{"compound": "SrAl", "space_group": "Cmcm, #63", "system": "neutral interstitial C atom, simulation box of 32 atoms", "method": "DFT-PBEsol", "density of states within about 0.4 eV of the Fermi level [states/eV per atom]": 0.680}